Calculations on LaCuSn2 [Cmcm] with r²SCAN yield a ΔE_f of -0.6 eV per atom.

With r2SCAN+rVV10, we obtain for MgIn2S4 [P3m1] a ΔE_f of -1.0 eV per atom.

With r2SCAN+U, we obtain for LiMnMo2O8 [P1] a ΔE_f of -2.0 eV per atom.

With r²SCAN, we obtain for Mo₂InTlO₈ [P3̄m1] a ΔE_f of -1.9 eV per atom.

Calculations on Ga₂Si₉O₂₀ [I4̄] with r²SCAN yield a ΔE_f of -2.8 eV per atom.

With r²SCAN, we obtain for Sm₂O₆ [R3̄c] a ΔE_f of -2.2 eV per atom.

With r2SCAN+rVV10, we obtain for lead zinc tungstate [Cm] a ΔE_f of -1.8 eV per atom.

With r²SCAN, we obtain for Mn₄Li₉Ge₃O₁₆ [R3] a ΔE_f of -2.1 eV per atom.